Simulation summary

Calculations on NiZr in contact with HfO2 with r2SCAN (remark: a learned potential made the glass; this method failed a lab check: effective work function on HfO₂) yield an effective workfunction Φ_eff of 3.647 eV.

With r2SCAN+rVV10 with HSE06 band edges, we obtain for I4/mmm Ba2ZrS4(001) with a P4/nmm NdOBr(001) overlayer (remark: 4f levels left out) a VBM of the film relative to the substrate of -2.59 eV and a CBM of the film relative to the substrate of 1.54 eV.

Calculations on Y0.9Al0.1O1.5/GaN with r2SCAN with hybrid band edges (remark: a learned potential made the glass) yield a valence band offset (barrier for holes) of 1.171 eV.

With r2SCAN+rVV10, we obtain for Fm-3m TiC(100)/Ccce AuSn4(010) a work of separation per unit area of 1.58 J m⁻², a smallest cross-interface atomic separation of 2.14 angstrom and a Φ(film) − Φ(substrate) of 0.23 eV.

Calculations on Im-3m Nb(110) on Fm-3m MnO(100) with r2SCAN+rVV10 yield a smallest cross-interface atomic separation of 2.20 angstrom and an interfacial dipole of 2.33 eV.

Calculations on Pnma Ni3B(011) on R-3m RbTmO2(10-14) with r2SCAN+rVV10 with HSE06 band edges (remark: this method failed a lab check: a barrier's change between two metals on one substrate; 4f levels left out) yield a Schottky barrier to the conduction band of 1.88 eV and a Schottky barrier to the valence band of 3.24 eV.

With r2SCAN, we obtain for interstitial fluorine at the C54 TiSi2(010)/Si(001) interface (1.35×10¹⁴ atoms/cm²) (remark: another sort of site lies lower; the contact is strongly strained; an idealized interface; this method failed its lab check) an energy of an interstitial in bulk Si relative to the main interface site of 1.57 eV, an energy of an interstitial at the interface relative to the main interface site of 0.00 eV, a ΔE_site (Ti-substitutional, at interface, main interface site = 0) of -0.54 eV, a −E_seg for a dopant on the Si site in bulk C54-TiSi2, with E_seg = E(main interface site) − E(bulk) of 2.17 eV and a relative energy of the interstitial in the interior of C54-TiSi2 (main interface site = 0) of 2.14 eV.

Calculations on R-3m Th3N4(0001) on Pnma SrZnO2(001) with r2SCAN+rVV10 with HSE06 band edges yield a VBM of the film relative to the substrate of 1.56 eV and a CBM of the film relative to the substrate of -0.06 eV.

Calculations on Pm-3m HoRh(110)/P4mm PbTiO3(100) with r2SCAN+rVV10 yield a smallest cross-interface atomic separation of 2.18 angstrom and an interfacial dipole of 0.17 eV.

With HSE06, we obtain for S in place of Si at the interface of CoSi2(111) on Si(111), type B (1.95×10¹⁴ per cm²) (remark: a lone dopant may differ; an idealized interface; the same calculation in r2SCAN failed its lab check) a ΔSBH for electrons (doped − undoped) of -0.31 eV.

With r2SCAN+rVV10 with HSE06 band edges, we obtain for a Fm-3m ThP(100) contact to P-4m2 AlInAs2(001) [zincblende (100)] (remark: this method failed a lab check: a barrier's change between two metals on one substrate) a Schottky barrier to the conduction band of 0.50 eV and a Schottky barrier to the valence band of 0.90 eV.

Calculations on the TiC(100)–ML PdS2 interface with r2SCAN+rVV10 yield an ideal work of separation (unrelaxed) of 0.597 J m⁻², a monolayer–substrate separation of 2.731 angstrom, a WF of the contact of 4.652 eV and a vacuum-level shift ΔE_vac upon sheet adsorption of -0.016 eV.